Calculated properties

crystal & case & functional & remark & quadrupole coupling C_Q of ¹⁷O [MHz] \\
\hline
InGaZnO$_{4}$ (amorphous, low density, 4.75 g/cm³) & O atom (bonded to 3 In; 3.39 Å from the defect) at an O vacancy (charge 0; the missing O was bonded to 3 In; nearest metals In at 1.8 Å, In at 1.9 Å, In at 2.3 Å, Ga at 3.2 Å and Zn at 3.6 Å) & HSE06 on r2SCAN geometries & such values missed their lab check; a learned potential made the glass & 5.85 \\